Calculated properties

According to DFT (PBEsol), Sr₂Ag₃In (space group Cm, #8) has a volume of 26 Å³/atom.
According to DFT (PBEsol), ZrTi₂C (space group Cmmm, #65) (remark: without LO-TO splitting) has an ω_max(Γ) of 645 cm-1.
At the mBEEF level, L12 MgAl₃ (fixed MgGa₃ cell) shows a DOS within ~0.2 eV of EF of 0.337 states/eV per atom.
At the LDA+U level, Cu₂InScO₄ (space group P2/m, #10) shows a computed band gap of 1.8 eV.